Task: estimate the PBEsol result for zinc-blende GeSi (space group F-43m, no. 216) (remark: doubtful).
Answer: mixing energy relative to Si and Ge in the Fd-3m structure 14.89 meV per atom